| Compound | Symmetry | Method | V/N [Å3/atom] |
|---|---|---|---|
| Cs₂ClBr | P4/mmm | GGA-PBEsol | 36.0 |